[r²SCAN] tetragonal Na₂BaSiO₄ in I4̄2m, tetragonal: formation energy from the elements = -2.7 eV per atom